According to r2SCAN meta-GGA, BaAgSb [P6_3/mmc] has a net magnetization of 0.0 μB/atom.
At the r2SCAN meta-GGA level, Cu3Au-type Pd3Sn shows a net magnetization of 0.0 μB/atom.
At the r²SCAN+rVV10 level, TlCu2TaS4 [Ama2] shows a net magnetization of 0.0 μB/atom.
At the r2SCAN meta-GGA level, hexagonal lithium antimonide [P6_3/mmc] shows a net magnetization of 0.0 μB/atom.
According to r2SCAN meta-GGA, LaC8 [Fmmm] has a net magnetization of 0.0 μB/atom.
According to r2SCAN meta-GGA, HgCd(CO3)2 [P2] has a net magnetization of 0.0 μB/atom.
According to DFT (PBE), Hf4RuPd [P4/mmm] has a net magnetization of 0.0 μB/atom.
At the r²SCAN+rVV10 level, Li4SrSb2 [R-3m] shows a net magnetization of 0.0 μB/atom.